Computed values

| Formula | Space group | Functional | B_0 [GPa] |
|---|---|---|---|
| Pb2S4Si | P2_1/c, #14 | r2SCAN | 19 |
| Ag2Sc3Zn4 | C2/m, #12 | r2SCAN | 86 |